Calculated properties

| Formula | Case | Theory | Remark | Mean static permittivity | Static permittivity along a | Static permittivity along b | Static permittivity along c |
|---|---|---|---|---|---|---|---|
| perovskite (SrTiO$_3$)_4 cell with 1 H inserted interstitially and In occupying 1 of the Ti positions | 0 K clamped monodomain response, lowest-energy atomic arrangement found, zero-stress geometry in P1, axes a$_{pc}$ ≤ b$_{pc}$ ≤ c$_{pc}$ | r2SCAN+rVV10 with PBEsol's Born charges and ε∞ | this method missed its lab check; functionals disagree over twofold along one direction; the cell is polar, so this may be a frozen ferroelectric's response; omits the quantum motion that keeps real SrTiO3 non-polar | 111 | 56.7 | 254 | 23.0 |